Crystal, System, Functional, Result
reaction Si(CH3)2(N(C(CH3)(NCH3))(CH3))* → Si(CH3)(N(C(CH3)(NCH3))(CH3))* + CH3* on Ru(0001), -, rev-vdW-DF2, "transition-state Si–C bond length for the bond being broken 2.26 Å; ν_imag of the transition state (magnitude, slab frozen) 148 cm-1; net charge on the adsorbate at the saddle point (Bader partitioning) 0.12 e; ΔZPE‡ (forward) -0.02 eV"
"La-doped, O-deficient Pca2_1 ZrO2 with La on 6.25% of cation sites and O vacancies on 1.56% (charge-compensating) plus 1.56% (uncompensated) of the O sites", "zero stress, one Zr30La2O62 special quasirandom structure (SQS)", r2SCAN+rVV10, "CN_eff(La) 6.2; d_mean(La), bond length 2.418 Å; CN_eff(Zr) 6.6; d_mean(Zr), bond length 2.145 Å; CN_eff(O) 3.3; d_mean(O), bond length 2.149 Å"